Calculated properties

| formula | symmetry | case | functional | remark | ionisation energy [eV] |
|---|---|---|---|---|---|
| MgSn4ZnO6 | Cm | sheet, 2 layers | r2SCAN+D3(BJ) | doubtful | 5.00 |
| ordered Zr₀.₇₅Ti₀.₂₅S₂ | - | neutral missing Zr atom in a sheet, 36-atom cell | MS0 | - | 6.73 |